Computed values

- SiH₃F + H₂O₂ reaction yielding H₂O + SiH₂F(OH) in water, undissociated solutes at 1 mol L⁻¹ in pure water, no explicit solvent molecules: ωB97M-V/C-PCM//B3LYP-D4 (remark: checked against only a few measurements) reaction free energy at 25 °C -440.9 kJ/mol
- c-Ge (Fd-3m) at a substitutional As doping level of 6.8×10²⁰ cm⁻³ (atomic fraction 1.56%), periodic neutral impurities, r2SCAN lattice of the undoped host, spin-orbit coupling neglected, conduction band minimum taken at the L point: LAK on r2SCAN geometries (remark: not checked against measurements) rigid-band Fermi level above the CBM of the pristine host at the same electron density 0.374 eV, Fermi-level DOS of the undoped crystal in the rigid-band approximation (RBA) at the same electron density n 4.8e+21 per eV per cm³
- beta-Ga2O3 in C2/m, Ge on Ga's site next to a vacancy of Ga, charge -1, spin 1/2, on the Ga site with 4 O at a mean 1.84 Å and the Ga site with 4 O at a mean 1.84 Å, about Cs symmetry, nucleus: O with 4 Ga at 1.87 to 2.12 Å, 2.56 Å from the atom with the most spin, mean of 2 alike: HSE06 (remark: this charge is never the stable one) isotropic ¹⁷O HFCC -7.00 MHz, anisotropic part b of the ¹⁷O hyperfine interaction (A∥ = a_iso + 2b) -7.49 MHz, ¹⁷O C_Q -2.30 MHz, asymmetry parameter η 0.17, integrated spin magnetization in the atom's Voronoi volume 0.040 electrons, site-projected net spin of s character (PAW sphere) 0.001 electrons
- InGaZnO₄ (amorphous, quench rate = 270 K/ps), O atom (bonded to 2 In and 2 Zn at 2.03 to 2.15 Å), pristine, quenched model 2: r²SCAN (remark: such values missed their lab check; a learned potential made the glass) ¹⁷O NMR quadrupolar coupling parameter C_Q 4.29 MHz, electric field gradient asymmetry parameter 0.31
- CH₂CC_ad → CHCC_ad + H_ad on TiSi₂(021) (C49 phase, Si termination, axes b > c > a): harmonic transition-state theory on r2SCAN+rVV10//rev-vdW-DF2 (remark: the same calculation in rev-vdW-DF2 missed its lab check on barriers) base-10 logarithm of the forward reaction rate constant in s⁻¹ at 200 °C 4.3, base-10 logarithm of the forward reaction rate constant in s⁻¹ at 300 °C 5.8, base-10 logarithm of the forward reaction rate constant in s⁻¹ at 400 °C 6.8, log10 k_b (s⁻¹ per site, unit coverages) at 300 °C 3.0
- BCl2 adsorbed on α-cristobalite SiO2(101) with 4.9 single silanols per nm², coverage 0.61 per nm², intact: r2SCAN+rVV10 (remark: this method missed its lab check; at best metastable, as a reacted form is lower in r2SCAN+rVV10) adsorption energy (negative if bound) -0.81 eV
- 2H-AlN, O in an interstitial position, at the global minimum of its migration energy profile: HSE06 (remark: not checked against measurements) lowest of the three principal elastic dipole components, charge -2, Fermi level pinned to the VBM (positive = lattice dilation) 3.5 eV, intermediate principal value of the force dipole tensor (elastic dipole, positive for dilation of the crystal) in the -2 charge state, E_F at the valence band top 20.9 eV, maximum principal elastic dipole, charge -2, E_F − E_VBM = 0 (positive for expansion) 20.9 eV
- Pd(110)/wz-AlN(0001)/Pd(110) heterostructure under short-circuit conditions, monodomain ferroelectric 8 cation layers thick, fcc Pd constrained to its in-plane lattice, abrupt interfaces: PBEsol on r2SCAN+rVV10 geometries (remark: the same calculation in r2SCAN+rVV10 missed its lab check; includes any change in the interface's bonding) change in electron barrier height on polarisation reversal (pointing away from the electrode minus towards it) 0.82 eV
- the first transition state in the aqueous cleavage of the Si-Si bond of Si(SiH3)(OH)2-SiH3 (a cluster model of silicon) by OH⁻, 3 further explicit waters, etchant at 1 mol/L, associative path; at this point: Si-O forms: ωB97M-V/SMD//B3LYP-D4 Wiberg index of the scissile Si–Si bond to the leaving group 0.92, intrinsic atomic orbital partial charge on the central silicon atom 1.08 e, charge of the departing Si atom in the intrinsic atomic orbital basis 0.31 e, Si-O Wiberg bond order (forming bond) 0.15
- Mo(C6H6) adsorbed on Mo(110) precovered with 8.0 O per nm², 1.12 nm² cell: rev-vdW-DF2 shortest Mo(adsorbate)–Mo(surface) bond length 2.54 Å, longest Mo–C bond in the adsorbed species 2.35 Å, r_max(C–C), adsorbate-internal bonds 1.43 Å
- polar orthorhombic (Pca21) HfO2 with La on 6.25% of the cation sites and compensating vacancies on 1.56% of the O sites, (001) film at -3% biaxial strain, one quasi-random Hf30La2O63 cell: r2SCAN+rVV10 volume per cation site 32.49 Å3, mean polar displacement of the anions from their fluorite sites 0.309 Å, in-plane film stress, averaged over the two in-plane directions (tensile > 0) -13.9 GPa
- tetragonal NbP in I4₁md, no. 109, freestanding [100]-oriented nanowire, 0.61 nm in diameter,, 6 atoms per unit cell, composition Nb₃P₃, T = 300 K, transport along the wire axis: PBEsol + non-self-consistent spin-orbit coupling on rescaled r2SCAN geometries (remark: not checked against measurements) ballistic conductance at E − E_F = -0.2 eV 4.99 G₀, ballistic conductance at E − E_F = -0.1 eV 4.84 G₀, ballistic conductance at E − E_F = +0.1 eV 4.99 G₀, ballistic conductance at E − E_F = +0.2 eV 4.69 G₀
- Nb(110) with 4.9 Cl per nm² on its terrace, etch step *NbOCl + *Cl → NbOCl2(g) (the Nb is an adatom, and takes Cl from the terrace), 1.23 nm² cell: RPBE//r2SCAN+rVV10 (remark: not checked against measurements) ΔE_rxn (to adsorbed products) 0.48 eV, reaction energy to the adsorbed product in its lowest form found 0.12 eV
- dissociative attachment process e + Ga(O)H → O⁻ + GaH in the gas phase: r2SCAN-D4//ωB97X-D3(BJ) (remark: not checked against measurements) E_th (thermochemical, 0 K) 3.07 eV
- Al,Ti-codoped polar orthorhombic (Pca2_1) HfO₂ with Al on 6.25% and Ti on 3.12% of the cation sites and compensating vacancies on 1.56% of the O sites, stress-free, one SQS (Hf₂₉Al₂TiO₆₃), homogeneous switching, polar layers become spacers and spacers become polar: r2SCAN+rVV10 (remark: not checked against measurements) barrier height for polarization switching 66.5 meV per formula unit, energy difference between the reversed and initial states at fixed dopant positions 19.8 meV per formula unit, half of the polarisation reversal 2P_s along the c-axis 43.5 μC cm⁻²
- amorphous HfO₂ with 6.7 OH per 100 Å² of surface, inhibitor layer of pivalic acid (bound by tBuCOOH + OH* → C5H9O2* + H2O), A = 1.19 nm², θ = 0.8 molecules nm⁻²: r2SCAN+rVV10 (remark: one patch of a glass that a learned potential made) fractional coverage based on van der Waals radii 0.24, largest opening diameter 8.8 Å, average layer height above the surface, taken at the molecules' uppermost atoms 5.3 Å
- tetragonal Cu₄RbS₃ in P4/mmm, no. 123, relaxed using the r2SCAN functional: LAK + Boltzmann transport with a constant mean free path (remark: the same calculation in r2SCAN missed its lab check; so anisotropic that a polycrystal's value can lie far from the mean) normal Hall coefficient at 295 K (low field along a, negative for n-type conduction) 10.8 ×10⁻¹⁰ m³/C, initial slope dρ_H/dB of the ordinary Hall resistivity at 295 K for B ∥ c (negative if electron-like) 7.33 ×10⁻¹⁰ m³/C, direction-averaged ordinary low-field Hall coefficient R_H at 295 K (negative for electrons) 9.66 ×10⁻¹⁰ m³/C
- the gas-phase dissociation Ir(CO)(NO)⁻ → Ir(CO) + NO⁻: ωB97M-V//ωB97X-D3(BJ) (remark: not checked against measurements; unsure, as CCSD(T) disagrees; the double hybrid and the other functionals disagree; spin-contaminated) 0 K dissociation energy 3.46 eV
- carbon-doped oxide (SiCOH) with one CH3 per Si (amorphous Si₂₂C₂₂O₃₃H₆₆ model), reaction Si-CH3 + H2 → Si-H + CH4 of one molecule with one Si-CH3 bond, one site picked for a low-lying TS, d(Si–C) = 1.86 Å, attacked Si bound to 2 O + 2 C, leaving C to 3 H + 1 Si, ∠Si–C–X = 110°, 111°, 112°: rev-vdW-DF2 on r2SCAN+rVV10 geometries (remark: the same calculation in r2SCAN+rVV10 missed its lab check on reaction energies; the glass is a bond-switching model) energy of reaction (referenced to the free gas and pristine glass, with the byproduct desorbed to the gas phase, negative when favorable) -0.03 eV
- amorphous ternary oxide containing indium and gallium in a mole ratio of 3 to 1, O atom (bonded to 2 In and 1 Ga; 3.75 Å from the defect) at interstitial H (charge -1; as a hydroxyl; nearest metals In at 2.6 Å, Ga at 2.8 Å, Ga at 2.8 Å, In at 2.9 Å and Ga at 3.0 Å): r²SCAN (remark: such values missed their lab check; a learned potential made the glass; it may ionize in a larger cell; metals trap two of the electrons, and in HSE06 such forms are almost never as stable as charge +1) ¹⁷O NMR quadrupolar coupling parameter C_Q 5.14 MHz, electric field gradient asymmetry parameter 0.36
- gaseous ZrH4: PBE0-D3(BJ) interatomic distance between the central zirconium atom and the hydrogen atom of the ligand 1.843 Å, q_IAO of the central Zr 1.27 e, Bader charge of the central Zr atom 2.18 e
- β-Si3N4 in P63/m, Mg on Si's site next to O on N's site, charge +1, spin 1, on the N site with 3 Si at a mean 1.74 Å, about C1 symmetry, nucleus: N with 2 Si at 1.74 Å and 1 Mg at 1.97 Å, with the most spin: HSE06 p-orbital spin population in the atom's PAW sphere 0.486 electrons
- the aqueous equilibrium [Ni(H2O)6]²⁺ + SO4²⁻ ⇌ [Ni(SO4)(H2O)5] + H2O, ligand, in any protonation state: sulfate: r2SCAN-D4/SMD//B3LYP-D4 with no outer waters (remark: the same calculation in ωB97M-V/SMD missed its lab check; the method's mean absolute error on like measurements is 8.8 log units) log10 of the stability constant at 25 °C 12.4
- dissociation of adsorbed AlH₂(Me-amd) into adsorbed AlH₂ and adsorbed Me-amd on Al/Rh-terminated RhAl(110), Me-amd: N,N'-dimethylacetamidinate: r2SCAN+rVV10//rev-vdW-DF2 (remark: this method puts whole depositions too far uphill) ΔE_r (each adsorbed species calculated separately) 1.09 eV